compound	symmetry	system	functional	remark	result
monoclinic HfO₂	P2₁/c, no. 14	scandium–zirconium complex (Sc_Hf–Zr_Hf), charge 0, spin 1/2, about C1 symmetry, nucleus: O with 2 Hf at 2.14 to 2.23 Å and 1 Sc at 2.19 Å, with the most spin	DD-PBE0 on HSE06 geometries	-	isotropic hyperfine interaction with the oxygen-17 nucleus -41.8 MHz; ¹⁷O anisotropic HFCC A_aniso (A∥ = A_iso + 2A_aniso) -120 MHz; ¹⁷O quadrupole coupling constant -14.1 MHz; Voronoi spin population of the atom 0.808 electrons
monoclinic ZrO₂	-	calcium–chlorine complex (Ca_Zr–Cl_O), charge -2, spin 1/2, on the O site with 3 Zr at a mean 2.09 Å, about C1 symmetry, nucleus: O with 4 Zr at 2.16 to 2.29 Å, 3.75 Å from the atom with the most spin	r2SCAN on HSE06 geometries	in a test radical the isotropic part was over 25% off the all-electron value	isotropic hyperfine interaction with the oxygen-17 nucleus -2.72 MHz; ¹⁷O anisotropic HFCC A_aniso (A∥ = A_iso + 2A_aniso) -2.48 MHz
alpha-Al₂O₃	R3̄c, no. 167	yttrium–vacancy complex (Y_Al–V_O), charge +1, spin 1/2, about C1 symmetry, nucleus: O with 4 Al at 1.88 to 2.09 Å, 1.94 Å from the atom with the most spin	PBEsol on HSE06 geometries	-	isotropic hyperfine interaction with the oxygen-17 nucleus -17.1 MHz; ¹⁷O anisotropic HFCC A_aniso (A∥ = A_iso + 2A_aniso) -3.80 MHz; ¹⁷O quadrupole coupling constant 1.04 MHz; Voronoi spin population of the atom 0.030 electrons
β-Ga₂O₃	-	iron–indium complex (Fe_Ga–In_Ga), charge +1, spin 2, on the Ga site with 6 O at a mean 2.00 Å and the Ga site with 6 O at a mean 2.00 Å, about C1 symmetry, nucleus: O with 1 Fe at 1.82 Å, 1 Ga at 1.89 Å and 1 In at 2.17 Å, 1.82 Å from the atom with the most spin	HSE06	the ground state is unsure	isotropic hyperfine interaction with the oxygen-17 nucleus -7.27 MHz; ¹⁷O anisotropic HFCC A_aniso (A∥ = A_iso + 2A_aniso) 4.56 MHz; ¹⁷O quadrupole coupling constant -5.86 MHz; nuclear quadrupole coupling asymmetry η 0.80; Voronoi spin population of the atom 0.032 electrons; integrated s spin density inside the atomic PAW sphere 0.003 electrons
periclase (MgO)	-	lithium–lithium complex (Li_Mg–Li_Mg), charge 0, spin 1, about D2h symmetry, nucleus: O with 6 Mg at 2.10 to 2.17 Å, 2.77 Å from the atom with the most spin, mean of 2 alike	PBEsol on HSE06 geometries	HSE06, which gave the structure, may spread the hole too far; not a gapped ground state in this method	isotropic hyperfine interaction with the oxygen-17 nucleus -2.95 MHz; ¹⁷O anisotropic HFCC A_aniso (A∥ = A_iso + 2A_aniso) -7.24 MHz; ¹⁷O quadrupole coupling constant -1.50 MHz; Voronoi spin population of the atom 0.097 electrons
ZrHfO₄	Pc, no. 7	gallium–nitrogen complex (Ga_Hf–N_O), polar orthorhombic phase, Hf and Zr in alternate (001) planes, charge -1, spin 1/2, on the O site with 2 Hf and 1 Zr at a mean 2.11 Å, about C1 symmetry, nucleus: O with 1 Hf at 2.00 Å, 1 Ga at 2.10 Å and 1 Zr at 2.11 Å, 2.7 Å from the atom with the most spin	HSE06	this charge is never the stable one	isotropic hyperfine interaction with the oxygen-17 nucleus -5.64 MHz; ¹⁷O anisotropic HFCC A_aniso (A∥ = A_iso + 2A_aniso) -3.59 MHz; Voronoi spin population of the atom 0.019 electrons; integrated s spin density inside the atomic PAW sphere 0.001 electrons; p contribution to the site's PAW-sphere spin magnetisation 0.016 electrons